* hydroxyl-covered monoclinic HfO2(001) with a bridging OH density of 7.6 × 10¹⁴ cm⁻², Hf atom (in C8H25HfN4; bonded to 4 N, and to 2 O of the surface) of reacted Hf(NMe2)4 (turned into C8H25HfN4 (with H from the slab, on Hf and O)), adsorption density 0.95 nm⁻²: PBEsol ΔSCF on r2SCAN+rVV10 geometries (remark: its lab check passed, but had no case like this; other products may be lower; less sure for a transition metal in a compound) Hf 4f7/2 chemical shift referenced to the substrate's own Hf 4f7/2 line -0.29 eV